According to r2SCAN, MgP₂ (100) (P4₃2₁2, #96) (top layer P, then P and Mg) has a γ_surf of 0.93 J/m^2.

At the r2SCAN level, Fe hopping between interstitial positions in zircon-type O₄SiZr (3+ charge state, unpaired electrons: 5) (remark: this method missed its lab check) shows a migration energy along the [0 0 1] direction of 0.34 eV.

According to HSE06, Sn-site Nb adjacent to a Sn vacancy defect in rutile O₂Sn (P4₂/mnm, #136) (remark: Nb_Sn–v_Sn can rearrange into a lower defect) has a metastable trap level Et − Ev (−/2−) of 1.66 eV and a metastable trap depth Ec − Et (−/2−) of 1.18 eV.

According to r2SCAN, Ni₅O₆ (101̄) (C2/m, #12) (top layer Ni₅O₆, then Ni₅O₆) has a scalar surface stress ½ Tr f (positive if tensile) of 2.9 N/m.

According to r2SCAN, HKO (001) (P2₁/c, #14) (top layer H, then O) has an E − E_VBM of occupied surface states of 0.10 eV, an E_CBM − ESS (lowest unoccupied surface state) of 0.71 eV and a scalar surface stress ½ Tr f (positive if tensile) of 0.3 N/m.

At the HSE06 level, interstitial H in Tb2SiCl2 (P-3m1) (remark: 4f levels left out) shows a trap level Et − Ev (+/0) of 0.19 eV and a trap depth Ec − Et (+/0) of 0.00 eV.

At the r2SCAN+rVV10 with HSE06 band edges level, S-site Sb in 2H-S₂W (P6₃/mmc, #194) shows a trap level Et − Ev (0/−) of 0.09 eV and a trap depth Ec − Et (0/−) of 1.48 eV.

According to r2SCAN, Co₂GdGe₂ (I4/mmm, #139) has an atomic volume of 15.7 Å3/atom.